DFT results

hybrid DFT (HSE06) gives Al replacing Si (AlSi) (site 1 of 3) in monoclinic ordered Ge0.7Si0.3 (Cm) (substituted fraction x = 1/9) a theoretical widest gap near the Fermi level of 0.887 eV and a theoretical gap between filled and empty levels of 0.000 eV. SOGGA gives Mg replacing Ag (MgAg) in rhombohedral AgNiTe2 (R-3m) (substituted fraction x = 1/7) a substitution energy of -0.90 eV.